First-principles data

crystal & space group & case & method & remark & vacuum work function [eV] \\
\hline
MnFe$_{2}$PdNi$_{2}$ & - & (110)-oriented film, ≈7-Å-thick layer with the outermost Mn substituted by Pt, indices in the ordered crystal's lattice basis & LDA & - & 4.90 \\
(11$\bar{2}$0) trigonal AgCu$_{2}$ surface & P$\bar{3}$m1 & 4.0 Å thick & LDA & - & 4.57 \\
(11$\bar{2}$0) rhombohedral Zr$_{2}$GaC surface & R$\bar{3}$m & 9.9 Å thick & LDA & - & 3.46 \\
SrAuAg & P-6m2 & (11-20) surface, 7.1 Å film & LDA & doubtful & 3.38 \\
(010) orthorhombic triiron boride surface & Pnma & 6.5 Å thick & HSE06 & doubtful & 3.65 \\
Y3ScAl4 & P4/mmm & (110) surface, 7.4 Å film & PBEsol & - & 3.74 \\
Y$_{3}$Au$_{2}$Zn$_{3}$ & - & (010)-oriented film, film thickness ~10 Å, plane indexed on the ordered lattice & PBEsol & - & 3.24 \\
(111) L12 VPd$_{3}$ surface & - & 11.1 Å thick & HSE06 & - & 4.55 \\
(10$\bar{1}$0) trigonal Sr$_{2}$YS$_{3}$ surface & P$\bar{3}$m1 & 10.5 Å thick & r2SCAN+D3(BJ) & - & 3.19 \\
silver nickelate & - & (001)-oriented film, ≈7-Å-thick layer with the outermost Ag substituted by Cu, indices in the ordered crystal's lattice basis & r2SCAN & - & 5.30 \\
(010) orthorhombic HfZr$_{4}$CN$_{4}$ surface & Imm2 & 6.8 Å thick & r2SCAN & - & 2.32 \\
YIn$_{6}$ & - & (100)-oriented film, ca. 10 Å thick, outermost indium exchanged for gallium & PBEsol & - & 4.03 \\
Ag2GaAl4 & R-3m & (11-20) surface, 6.0 Å film & r2SCAN & - & 4.35 \\
LaAu$_{2}$ & - & (110)-oriented film, ca. 8 Å thick, outermost gold exchanged for copper & BLYP & - & 2.62 \\
MgYScAl & F-43m & (110) surface, 10.0 Å film & r2SCAN+rVV10 & - & 3.97 \\
Hf5Fe4Al & P4/mmm & (101) surface, 12.2 Å film & PBEsol & - & 4.14 \\